Simulation summary

We ran DFT-HSE06 on titanium incorporated on the hafnium sublattice (Ti_Hf) in hafnon (hafnium orthosilicate) (charge +1, spin 1/2, about C1 symmetry, nucleus: O with 1 Si at 1.67 Å and 1 Hf at 2.13 Å, with the most spin) and found that its ¹⁷O isotropic hyperfine coupling constant is -51.3 MHz, its anisotropic ¹⁷O hyperfine coupling constant b (A∥ = a + 2b) is -105 MHz, its quadrupolar coupling constant χ of oxygen-17 is -11.4 MHz, its electric field gradient asymmetry parameter is 0.70, its spin-up minus spin-down electron count in the atom's Voronoi cell is 0.667 electrons and its integrated s spin density inside the atomic PAW sphere is 0.011 electrons.